Simulation summary

Li2SiTe3 (Cc) | PBEsol | electron band mass 1.12 m0